DFT results

* La₂CoGe [Pmmn], (001)-oriented surface: PET-MAD transition-state energy for splitting NH3 by a learned potential, which relaxed the structures 0.13 eV, adsorption energy of whole NH3 by a learned potential, which relaxed the structures -0.65 eV, energy of NH3's fragments side by side by a learned potential, which relaxed the structures -0.52 eV
* Sr₄Zn₂SiSb₃ [Cm], (100)-oriented surface: PET-MAD transition-state energy for splitting NH3 by a learned potential, which relaxed the structures 0.35 eV, adsorption energy of whole NH3 by a learned potential, which relaxed the structures -0.71 eV, energy of NH3's fragments side by side by a learned potential, which relaxed the structures -0.89 eV
* LaZrGe [I4/mmm], (001) surface: PET-MAD transition-state energy for splitting NH3 by a learned potential, which relaxed the structures 0.07 eV, adsorption energy of whole NH3 by a learned potential, which relaxed the structures -0.64 eV, energy of NH3's fragments side by side by a learned potential, which relaxed the structures -1.33 eV
* LaZrSb [I4/mmm], (001) surface: PET-MAD transition-state energy for splitting NH3 by a learned potential, which relaxed the structures 0.50 eV, adsorption energy of whole NH3 by a learned potential, which relaxed the structures -0.64 eV, energy of NH3's fragments side by side by a learned potential, which relaxed the structures -0.71 eV
* cubic antiperovskite Ni₃ZnN, (100)-oriented surface: PET-MAD transition-state energy for splitting NH3 by a learned potential, which relaxed the structures 0.19 eV, adsorption energy of whole NH3 by a learned potential, which relaxed the structures -1.22 eV, energy of NH3's fragments side by side by a learned potential, which relaxed the structures -1.13 eV